We ran r²SCAN on Ga7Ag5Ba in Imm2, #44 and found that its atomic volume is 19.2 Å3/atom.

We ran r²SCAN on PbHgEu in P63mc, #186 and found that its elastic constant C11 is 80.6 GPa, its elastic constant C12 is 43.9 GPa, its elastic constant C13 is 23.7 GPa, its elastic constant C33 is 56.1 GPa and its elastic constant C44 is 31.2 GPa.